Within r2SCAN, a Bi dopant on a Sn site (site 2 of 2) in GeSi₂C₂Sn [P3m1, trigonal] (25% Bi doping) (remark: doubtful) is found to have a density of states within about 0.4 eV of the Fermi level of 0.147 states/eV per atom.